DFT results

InCr(BO3)2 (R-3) / r²SCAN+U / electron effective mass 5.00 electron masses
Fr3V3O8 (P-3m1) / r²SCAN+U / electron effective mass 38.00 electron masses
PaAsS4 (C2) / r²SCAN+rVV10 / electron effective mass 3.80 electron masses
Li8NpS6 (R-3) / r2SCAN / electron effective mass 5.40 electron masses
K2AgVCl6 (C2/m) / r²SCAN+U+rVV10 / electron effective mass 7.90 electron masses
Gd3Bi2O8 (Cm) / HSE06 / electron effective mass 1.40 electron masses
C10H6CdN12 (I41/amd) / r²SCAN+rVV10 / electron effective mass 6.90 electron masses
Cs2Rb3PuO6 (C2/m) / r2SCAN / electron effective mass 22.00 electron masses
TlZnAlF6 (Imma) / r2SCAN / electron effective mass 1.30 electron masses
YBiFe2O6 (R3) / r²SCAN+U / electron effective mass 3.90 electron masses
TlCaBrCl2 (Cmcm) / r²SCAN+rVV10 / electron effective mass 0.53 electron masses
Rb2V4O9 (P42/m) / r²SCAN+U / electron effective mass 48.00 electron masses
(CH3NH3)2KRuBr6 (P-3m1) / r²SCAN+rVV10 / electron effective mass 4.40 electron masses
KVO3 (Pbcm) / r2SCAN / electron effective mass 5.20 electron masses
K3PaO4 (Cmmm) / r2SCAN / electron effective mass 6.90 electron masses
Zr3SnO8 (P-43m) / r2SCAN / electron effective mass 2.00 electron masses
CsLi2Ca2Br7 (I4/mmm) / r²SCAN+rVV10 / electron effective mass 0.67 electron masses
Ag2InAlO4 (P-3m1) / r2SCAN / electron effective mass 0.40 electron masses
K2MgBr2Cl2 (I4/mmm) / r²SCAN+rVV10 / electron effective mass 0.38 electron masses
HoSeF (Pnma) / r2SCAN / electron effective mass 1.50 electron masses
TlAgBeF4 (P21/m) / r2SCAN / electron effective mass 1.20 electron masses
C8H12Cl2N4Zn (P-1) / r²SCAN+rVV10 / electron effective mass 3.40 electron masses
MgCu2P4 (Fddd) / r2SCAN / electron effective mass 0.20 electron masses
CsPbRhCl6 (P312) / r²SCAN+rVV10 / electron effective mass 5.80 electron masses